Computed values

At the DFT (r2SCAN) level, Zn on Si's site near the interface of amorphous SiO2 on amorphous InGaZnO4 (model 2) (1.9 Å into the amorphous SiO2 from interface 2, at a site bonded to 4 O) (remark: one site in one model; a metastable level in HSE06; includes a wider rearrangement of the stack; not converged with the cell's size; the same calculation in HSE06 missed its lab check) shows a (-1/-2) charge transition level above the a-InGaZnO₄ VBM of 0.84 eV.
According to TASK, Si substituting for Ga near the a-Al₂O₃/a-InGaZnO₄ interface (0.3 Å into the amorphous InGaZnO4 from interface 2, at a site bonded to 5 O) (remark: one site in one model; a metastable level in HSE06; the glass itself may hold the carrier; involves a charge at which the stack's own anions bond to each other; not converged with the cell's size; an unsure charge correction; the same calculation in HSE06 missed its lab check) has a (+3/+2) charge transition level above the a-InGaZnO₄ VBM of 0.11 eV.